According to HSE06 hybrid DFT, a neutral B interstitial defect in intermetallic Sr4ZnIn [#123] (24 atoms/cell) has a density of states within about 0.4 eV of the Fermi level of 0.647 states/eV per atom.
At the HSE12s level, Fe substituting for Cu in LaScCu4 [Cmmm] (1 in 16) shows a density of states within about 0.4 eV of the Fermi level of 0.577 states/eV per atom, a spin polarisation near the Fermi level of -2.77 %, a net spin moment of the cell of 2.661 μB and a largest spin moment on one atom of 3.187 μB.
At the HSE12s level, a Pd-on-Ag substitution (next to 3 In and 6 Sr) in intermetallic SrAgIn [#157] (substituted fraction x = 1/9) shows a density of states within about 0.4 eV of the Fermi level of 0.502 states/eV per atom.
According to HSE06 hybrid DFT, Y5Si3 [Fmmm] has a density of states within about 0.4 eV of the Fermi level of 0.814 states/eV per atom.
According to r2SCAN meta-GGA, the iron silicide Fe11Si5 [#221] has a density of states within about 0.4 eV of the Fermi level of 0.703 states/eV per atom, a spin polarisation near the Fermi level of -7.13 % and a largest spin moment on one atom of 2.769 μB.
At the r2SCAN meta-GGA level, a neutral La vacancy in La2CuGa4Al3 [P-4m2] (30-atom cell) (remark: doubtful: the average over energy may be far from the value at the Fermi level itself, and can even change the other way) shows a density of states within about 0.4 eV of the Fermi level of 0.299 states/eV per atom.
At the r2SCAN+rVV10 level, a Ca-on-Mg substitution (next to 12 Mg) in intermetallic Mg7Au [#225] (substituted fraction x = 1/56) (remark: doubtful) shows a density of states within about 0.4 eV of the Fermi level of 0.447 states/eV per atom.
At the OFR2 level, ordered Ba0.25Ca0.75Pd2 [#156] shows a density of states within about 0.4 eV of the Fermi level of 0.411 states/eV per atom.
At the DFT (PBEsol) level, a neutral Al antisite on the Ag site (next to 4 Ag and 6 Al) in intermetallic YAg5Al7 [#5] (26 atoms/cell) shows a density of states within about 0.4 eV of the Fermi level of 0.272 states/eV per atom.
According to DFT-LDA, a neutral vacant Hf site in ordered Hf0.5Zr0.5Ni2 [#216] (24 atoms/cell) has a density of states within about 0.4 eV of the Fermi level of 0.854 states/eV per atom.
At the vdW-DF3-opt2 level, Ta4TiPt3 [Cmmm] shows a density of states within about 0.4 eV of the Fermi level of 0.812 states/eV per atom.
According to DFT (PBEsol), intermetallic BaRh2Cd [#59] has a density of states within about 0.4 eV of the Fermi level of 0.903 states/eV per atom.
According to HSE12s, a neutral vacant Cu site (next to 10 Cu and 2 Zn) in intermetallic Cu7Zn [#225] (32 atoms/cell) has a density of states within about 0.4 eV of the Fermi level of 0.225 states/eV per atom.
At the DFT (PBEsol) level, Co8Ni2Pt [C2/m] shows a density of states within about 0.4 eV of the Fermi level of 1.105 states/eV per atom, a spin polarisation near the Fermi level of -60.89 %, a largest spin moment on one atom of 1.714 μB and an energy of mixing from Co8Ni3 and Co8Pt3 in the C2/m structure of 6.653 meV/atom.
At the r2SCAN meta-GGA level, intermetallic Pd4Ga3Sn [#146] shows a density of states within about 0.4 eV of the Fermi level of 0.202 states/eV per atom.
According to OFR2, BiSb3SeTe5 [#44] has a density of states within about 0.4 eV of the Fermi level of 0.590 states/eV per atom.